Calculated properties

the reaction Ru(dmbd)(CO)3* → Ru(CO)3* + dmbd* on Ru(10-15) precovered with 5.9 NH per nm² (1.69 nm² cell, dmbd: 2,3-dimethylbutadiene) was studied in RPBE//rev-vdW-DF2 (remark: the layer rearranges into a higher form than its reference, and a lower one may exist; an adsorbed state may be short-lived; the search may have missed a lower arrangement of the layer), where its transition-state energy relative to the adsorbed reactant equals 0.50 eV. An O atom (bonded to 4 In at 2.10 to 2.18 Å) in indium zinc oxide (amorphous, 5 In per 1 Zn) (pristine, quenched model 5) was studied in HSE06 on r2SCAN geometries (remark: such values missed their lab check; a learned potential made the glass), where its nuclear quadrupole coupling constant C_Q of ¹⁷O equals -2.25 MHz. Within PBE0-D4//rev-vdW-DF2, solid Ir(cod)(C5H5) (molecular crystal, space group P21/c, Z = 4 in the primitive cell, hypothetical structure based on the Co analogue) (remark: the same calculation in rev-vdW-DF2 missed its lab check on differences between like compounds; melting and decomposition are ignored; this method overstates metal-organics' vapor pressures, on average over tenfold) is found to have a log10 of the vapor pressure in Pa at 25 °C of -0.2, a log10 of the vapor pressure in Pa at 50 °C of 1.1, a log10 of the vapor pressure in Pa at 100 °C of 3.0, a log10 of the vapor pressure in Pa at 150 °C of 4.5 and a sublimation temperature at 1 Torr vapor pressure of 348 K. an O vacancy at the 180° domain wall on (010) in polar orthorhombic (Pca2₁) HfO2 (with the tetragonal pattern kept and the polar layers in register, at -2% biaxial strain across the polar axis, charge 0, defect at (0.25, 0.75, 0.25) of the non-polar parent's cell, 3-fold O site, one defect per 52 Å² of wall, wall moving with oxygen staying in its cation tetrahedron) was studied in HSE06 on r2SCAN+rVV10 geometries (remark: not checked against measurements), where its activation energy for the domain wall to step through the defect (easier direction) equals 0.050 eV, its harder-direction activation barrier for a domain-wall step across the defect equals 0.052 eV, its overall energy barrier for the domain wall to pass the defect, easier direction equals 0.208 eV, its highest overall energy barrier for domain-wall motion past the defect in the harder direction equals 0.209 eV and its barrier to domain-wall motion in the defect-free reference, same wall area equals 0.136 eV. SiH3SiHSiH3 adsorbed on Ru/Si-terminated CsCl-type RuSi(110) precovered with 12.3 O per nm² (0.97 nm² cell) was studied in r2SCAN+rVV10//rev-vdW-DF2 (remark: the same calculation in rev-vdW-DF2 missed its lab check on clean surfaces; the surface itself rearranges; the layer rearranges into a lower form than its reference; a bond is so stretched that an adsorbate may be little more than its pieces; an adsorbed state may be short-lived; the search may have missed a lower arrangement of the layer; may include a further rebuilding of the surface; the clean surface was searched harder than the layer), where its change in adsorption energy relative to the clean surface (positive = weaker binding) equals 2.56 eV. Within transition-state theory on r2SCAN+rVV10 with PBEsol's prefactor, a single Mn adatom on W(211) (remark: this method missed its lab check on barriers; the slab's magnetism may be an artefact) is found to have a jump rate per path along the easiest diffusion direction at 25 °C of 990000 s⁻¹, a jump rate per path along the easiest diffusion direction at 100 °C of 2.1e+07 s⁻¹, a jump rate per path along the easiest diffusion direction at 250 °C of 6.5e+08 s⁻¹ and a jump rate per path along the easiest diffusion direction at 400 °C of 4.4e+09 s⁻¹. Within LAK on r2SCAN geometries, an In atom (neighbours O at 2.13, 2.14, 2.17, 2.20, 2.24 and 2.62 Å; nearest metal Ga at 3.01 Å; 4.86 Å from the defect) at an O vacancy holding one H (charge 0; as H on metal; the missing O was bonded to 2 In and 2 Ga; nearest metals Ga at 1.9 Å, Ga at 2.1 Å, In at 2.2 Å, In at 2.6 Å and Ga at 3.4 Å) in indium gallium oxide (amorphous, 2 In per 1 Ga) (remark: a learned potential made the glass; the structure isn't a minimum in HSE06; it may ionize in a larger cell; this form is never the stable one in HSE06) is found to have a local s spin magnetization inside the PAW sphere of 0.005 electrons, a spin-up minus spin-down p occupancy of the atom's PAW sphere of 0.003 electrons and a local d spin magnetization in the PAW sphere of 0.000 electrons. Within r2SCAN+rVV10, Ge,Ti co-doped antipolar orthorhombic Pbca Hf0.5Zr0.5O2 with 3.12% Ge and 3.12% Ti on the cation sites (stress-free, Hf15Zr15GeTiO64 SQS supercell, one configuration) is found to have an average volume per cation of 32.91 Å3. Within rev-vdW-DF2//r2SCAN+rVV10, the ligand transfer F* + SiCl2(CH3)2 → Cl* + SiFCl(CH3)2, which hands Cl to a top Al atom (originally bonded to 5 F) on α-AlF3(11-20) (surface unit cell of 1.39 nm²) (remark: r2SCAN+rVV10 missed its lab check on barriers) is found to have an intrinsic activation energy (relative to the adsorbed reactant) of 0.53 eV, a ΔETS (relative to the separated reactants) of -0.41 eV and an ETS − E_products(ads) of 0.43 eV. Within r2SCAN+rVV10, the reaction La-O + H2S → La-SH + H-O of one molecule with one La-O bond in vitreous La2Si2O7 (one scissile bond of 2.41 Å picked for a low-energy TS, attacked La centre bearing 7 O, departing O bearing 1 Si and 2 La at 97° and 121° to the scissile bond) (remark: not checked against measurements; a learned potential made the glass; other bonds change too; the search is unsure in glasses with a metal) is found to have an encounter complex energy relative to the infinitely separated molecule and glass of -0.58 eV. Within DFT-r2SCAN, F interstitial in amorphous In-Ga-O (In:Ga = 1:5) (site where it relaxes to a fluoride ion in charge state -1, F coordinated to two Ga atoms at 2.08 and 2.09 Å, EF at the CBM, relative to ½F2) (remark: a learned potential made the glass; not checked against measurements; one site in one model; includes a lasting rearrangement of the glass) is found to have a formation energy of the defect in the -1 charge state of -3.42 eV. Within DFT-r2SCAN, Sc_Ce-V_O in fluorite CeO2 (charge +1, atom: O with 4 Ce at 2.32 to 2.38 Å, 4.5 Å from the defect) is found to have a QTAIM atomic charge of O in the ground state of -1.18 e and a shift in the QTAIM atomic charge of O from its value in the defect-free crystal of 0.01 e. Within DFT-r2SCAN, an O atom (bonded to 2 Ga and 1 Zn; 3.68 Å from the defect) at an O vacancy holding two H (charge +2; as one H on metal and a hydroxyl; the missing O was bonded to 2 Ga and 1 Zn; nearest metals Ga at 1.6 Å, Zn at 2.7 Å, Ga at 2.8 Å, Ga at 2.8 Å and Ga at 3.1 Å) in amorphous In-Ga-Zn-O (In:Ga:Zn = 1:2:1) (remark: such values missed their lab check; a learned potential made the glass) is found to have a nuclear quadrupole coupling constant C_Q of ¹⁷O of 5.03 MHz and an EFG tensor asymmetry of 0.65. Within RPBE//r2SCAN+rVV10, the reaction Co(CF3COO)* + CF3COOH(g) → Co(CF3COO)2* + H* (on O) at a top Co atom (originally bonded to 5 O) on bare CoO(100) surface (surface unit cell of 1.42 nm²) (remark: not checked against measurements; includes a rearrangement of the surface; its electronic state is in doubt) is found to have a ligand-uptake reaction energy of -0.97 eV. N_O in periclase (MgO) (overall spin moment 1 μB when the defect charge is +4, 0 μB when it is +3) was studied in DD-r2SCAN (remark: it has rearranged away from the named sites; an unsure charge correction; such values missed their lab check), where its reorganization energy in charge state +4, from the optimized geometry of charge state +3 equals 1.75 eV, its Huang–Rhys factor in charge state +4, starting from the geometry of charge state +3 equals 23, its effective vibrational quantum ħΩ at charge +4 along the generalized coordinate Q between charge states +4 and +3 equals 73 meV, its reorganization energy in charge state +3, from the optimized geometry of charge state +4 equals 1.78 eV, its Huang–Rhys factor in charge state +3, starting from the geometry of charge state +4 equals 26 and its effective vibrational quantum ħΩ at charge +3 along the generalized coordinate Q between charge states +4 and +3 equals 65 meV. An O atom (bonded to 2 Ga and 1 Zn; 2.61 Å from the defect) at an O vacancy holding two H (charge +2; as one H on metal and a hydroxyl; the missing O was bonded to 2 Ga and 2 Zn; nearest metals Ga at 1.7 Å, Ga at 2.3 Å, Zn at 2.4 Å, Zn at 2.5 Å and Ga at 3.5 Å) in gallium zinc oxide (amorphous, 2 Ga per 1 Zn) was studied in HSE06 on r2SCAN geometries (remark: such values missed their lab check; a learned potential made the glass), where its nuclear quadrupole coupling constant C_Q of ¹⁷O equals 6.05 MHz.